LuTaC$_{2}$ [R$\bar{3}$m], gap: HSE06 by PBEsol, with independent particles → thickness for an optical density of 3 at 193 nm 53 nm, film's refractive index n at 193 nm 2.26, film's extinction coefficient k at 193 nm 1.96